| crystal | system | theory | remark | reacting H-I distance at the transition state [Å] | reacting Si-O distance at the transition state [Å] | reacting O-H distance at the transition state [Å] | reacting Si-I distance at the transition state [Å] |
|---|---|---|---|---|---|---|---|
| methylated amorphous SiO2 with 2.8 Si-CH3/nm² and 1.4 OH/nm² (model of SiOCH) | reaction O-H* + SiH2I2 → O-SiH2I* + HI at a full inhibitor layer of (dimethylamino)trimethylsilane (bound by SiMe3(NMe2) + H* → SiC3H9* + C2H7N; 0.7 per nm²), 1.45 nm² cell | r2SCAN+rVV10 | one patch of a glass that a learned potential made; the slab may have a lower form | 2.32 | 1.85 | 1.00 | 2.84 |